r2SCAN meta-GGA predicts that a Zn atom (bonded to 4 O; 2.36 Å from the defect) at interstitial H (charge -1; as a hydroxyl; nearest metals Zn at 2.2 Å, Zn at 2.4 Å, Zn at 2.5 Å, Zn at 2.5 Å and Zn at 2.6 Å) in indium zinc oxide (amorphous, 1 In per 3 Zn) (remark: not checked against measurements; a learned potential made the glass; it may ionize in a larger cell; metals trap two of the electrons, and in HSE06 such forms are almost never as stable as charge +1; without the cell's charged background, about 0.2 eV higher per unit of positive charge; with the core hole its sign may differ) has a Zn 1s binding energy shift in the initial-state approximation, relative to the Zn mean in the pristine film of -0.09 eV and an initial-state Zn 1s core-level binding energy shift relative to the same atom in the defect-free structure of 0.29 eV.
r2SCAN meta-GGA predicts that a Zn atom (bonded to 5 O; 3.24 Å from the defect) at interstitial H (charge -1; as a hydroxyl; nearest metals Zn at 2.4 Å, Zn at 2.6 Å, Zn at 2.7 Å, Zn at 2.7 Å and Zn at 2.7 Å) in amorphous Ga-Zn oxide (Ga:Zn = 1:5) (remark: not checked against measurements; a learned potential made the glass; metals trap two of the electrons, and in HSE06 such forms are almost never as stable as charge +1; includes a lasting rearrangement of the glass; without the cell's charged background, about 0.2 eV higher per unit of positive charge; with the core hole its sign may differ) has a Zn 1s binding energy shift in the initial-state approximation, relative to the Zn mean in the pristine film of -0.60 eV and an initial-state Zn 1s core-level binding energy shift relative to the same atom in the defect-free structure of -0.32 eV.
r2SCAN meta-GGA gives a Zn atom (bonded to 4 O; 3.94 Å from the defect) at interstitial H (charge -1; as H on metal; nearest metals Zn at 1.7 Å, Zn at 1.8 Å, Zn at 1.9 Å, Ga at 3.5 Å and In at 3.5 Å) in a-In–Ga–Zn–O with cation ratio In:Ga:Zn = 2:1:3 (remark: not checked against measurements; a learned potential made the glass; usually not the lowest form at this charge; includes a lasting rearrangement of the glass; without the cell's charged background, about 0.2 eV higher per unit of positive charge; with the core hole its sign may differ) a Zn 1s binding energy shift in the initial-state approximation, relative to the Zn mean in the pristine film of -0.57 eV and an initial-state Zn 1s core-level binding energy shift relative to the same atom in the defect-free structure of -0.14 eV.
r2SCAN meta-GGA predicts that a Zn atom (bonded to 4 O; 3.30 Å from the defect) at interstitial H (charge -1; as H on metal; nearest metals Zn at 1.6 Å, Zn at 1.8 Å, Zn at 2.5 Å, In at 2.9 Å and Zn at 3.3 Å) in indium zinc oxide (amorphous, 1 In per 2 Zn) (remark: not checked against measurements; a learned potential made the glass; usually not the lowest form at this charge; without the cell's charged background, about 0.2 eV higher per unit of positive charge; with the core hole its sign may differ) has a Zn 1s binding energy shift in the initial-state approximation, relative to the Zn mean in the pristine film of -0.06 eV and an initial-state Zn 1s core-level binding energy shift relative to the same atom in the defect-free structure of 0.07 eV.
r2SCAN meta-GGA gives a Zn atom (bonded to 5 O; 3.01 Å from the defect) at an O vacancy with one H 2.9 Å away (charge -1; as H on metal; the missing O was bonded to 2 Ga and 1 Zn; the metals nearest to the vacant site are In at 2.1 Å, In at 2.1 Å, Zn at 2.2 Å, Zn at 3.3 Å and Ga at 3.4 Å) in a-In–Ga–Zn–O with cation ratio In:Ga:Zn = 2:1:2 (remark: not checked against measurements; a learned potential made the glass; it may ionize in a larger cell; metals trap two of the electrons, and in HSE06 such forms are almost never as stable as charge +1; includes a lasting rearrangement of the glass; without the cell's charged background, about 0.2 eV higher per unit of positive charge; with the core hole its sign may differ) a Zn 1s binding energy shift in the initial-state approximation, relative to the Zn mean in the pristine film of -0.26 eV and an initial-state Zn 1s core-level binding energy shift relative to the same atom in the defect-free structure of -0.06 eV.
r2SCAN meta-GGA predicts that a Zn atom (bonded to 4 O; 3.19 Å from the defect) at an O vacancy with one H 4.1 Å away (charge -1; as H on metal; the missing O was bonded to 2 In and 2 Zn; the metals nearest to the vacant site are Zn at 1.6 Å, In at 1.8 Å, In at 2.5 Å, In at 3.1 Å and Zn at 3.3 Å) in indium zinc oxide (amorphous, 1 In per 1 Zn) (remark: not checked against measurements; a learned potential made the glass; metals trap two of the electrons, and in HSE06 such forms are almost never as stable as charge +1; without the cell's charged background, about 0.2 eV higher per unit of positive charge; with the core hole its sign may differ) has a Zn 1s binding energy shift in the initial-state approximation, relative to the Zn mean in the pristine film of -0.09 eV and an initial-state Zn 1s core-level binding energy shift relative to the same atom in the defect-free structure of -0.07 eV.
r2SCAN meta-GGA gives a Zn atom (neighbours O at 1.89, 1.90 and 1.91 Å; nearest metal Ga at 3.16 Å; 2.19 Å from the defect) at an O vacancy (charge +2; the missing O was bonded to 2 In and 2 Zn; nearest metals Zn at 2.2 Å, Zn at 2.2 Å, Ga at 2.7 Å, In at 2.8 Å and In at 2.9 Å) in a-In–Ga–Zn–O with cation ratio In:Ga:Zn = 1:1:4 (remark: not checked against measurements; a learned potential made the glass; without the cell's charged background, about 0.2 eV higher per unit of positive charge; with the core hole its sign may differ) a Zn 1s binding energy shift in the initial-state approximation, relative to the Zn mean in the pristine film of 0.78 eV and an initial-state Zn 1s core-level binding energy shift relative to the same atom in the defect-free structure of 0.82 eV.
r2SCAN meta-GGA gives a Zn atom (bonded to 5 O; to 4 O without the defect; 2.42 Å from the defect) at interstitial H (charge -1; as a hydroxyl; nearest metals Zn at 2.2 Å, Zn at 2.4 Å, Zn at 2.4 Å, Zn at 2.5 Å and Zn at 2.6 Å) in gallium zinc oxide (amorphous, 1 Ga per 2 Zn) (remark: not checked against measurements; a learned potential made the glass; metals trap two of the electrons, and in HSE06 such forms are almost never as stable as charge +1; includes a lasting rearrangement of the glass; without the cell's charged background, about 0.2 eV higher per unit of positive charge; with the core hole its sign may differ) a Zn 1s binding energy shift in the initial-state approximation, relative to the Zn mean in the pristine film of -0.17 eV and an initial-state Zn 1s core-level binding energy shift relative to the same atom in the defect-free structure of -0.01 eV.
r2SCAN meta-GGA gives a Zn atom (bonded to 4 O; 3.89 Å from the defect) at an O vacancy holding one H (charge -1; as H on metal; the missing O was bonded to 2 In and 1 Ga; nearest metals Ga at 1.6 Å, In at 1.7 Å, In at 2.4 Å, Zn at 3.3 Å and Zn at 3.7 Å) in a-In–Ga–Zn–O with cation ratio In:Ga:Zn = 5:1:6 (remark: not checked against measurements; a learned potential made the glass; it may ionize in a larger cell; metals trap two of the electrons, and in HSE06 such forms are almost never as stable as charge +1; without the cell's charged background, about 0.2 eV higher per unit of positive charge; with the core hole its sign may differ) a Zn 1s binding energy shift in the initial-state approximation, relative to the Zn mean in the pristine film of -0.14 eV and an initial-state Zn 1s core-level binding energy shift relative to the same atom in the defect-free structure of -0.10 eV.
r2SCAN meta-GGA predicts that a Zn atom (bonded to 4 O; 2.49 Å from the defect) at interstitial H (charge -1; as a hydroxyl; nearest metals Zn at 2.4 Å, Zn at 2.5 Å, Zn at 2.7 Å, Zn at 2.8 Å and Zn at 2.8 Å) in indium zinc oxide (amorphous, 1 In per 5 Zn) (remark: not checked against measurements; a learned potential made the glass; it may ionize in a larger cell; metals trap two of the electrons, and in HSE06 such forms are almost never as stable as charge +1; without the cell's charged background, about 0.2 eV higher per unit of positive charge; with the core hole its sign may differ) has a Zn 1s binding energy shift in the initial-state approximation, relative to the Zn mean in the pristine film of -0.12 eV and an initial-state Zn 1s core-level binding energy shift relative to the same atom in the defect-free structure of -0.14 eV.
r2SCAN meta-GGA predicts that a Zn atom (bonded to 4 O; 3.92 Å from the defect) at an O vacancy (charge +2; the missing O was bonded to 1 Ga and 3 Zn; nearest metals Ga at 2.1 Å, Zn at 2.2 Å, Zn at 2.3 Å, Zn at 2.4 Å and Zn at 3.7 Å) in amorphous Ga-Zn oxide (Ga:Zn = 1:1) (remark: not checked against measurements; a learned potential made the glass; without the cell's charged background, about 0.2 eV higher per unit of positive charge; with the core hole its sign may differ) has a Zn 1s binding energy shift in the initial-state approximation, relative to the Zn mean in the pristine film of -0.06 eV and an initial-state Zn 1s core-level binding energy shift relative to the same atom in the defect-free structure of 0.16 eV.
r2SCAN meta-GGA predicts that a Zn atom (bonded to 4 O; 2.92 Å from the defect) at an O vacancy holding two H (charge 0; as two H on metals; the missing O was bonded to 3 In and 1 Zn; nearest metals In at 2.1 Å, In at 2.1 Å, Zn at 2.3 Å, In at 2.5 Å and Zn at 2.9 Å) in a-In–Ga–Zn–O with cation ratio In:Ga:Zn = 3:1:1 (remark: not checked against measurements; a learned potential made the glass; with the core hole its sign may differ) has a Zn 1s binding energy shift in the initial-state approximation, relative to the Zn mean in the pristine film of 0.10 eV and an initial-state Zn 1s core-level binding energy shift relative to the same atom in the defect-free structure of -0.04 eV.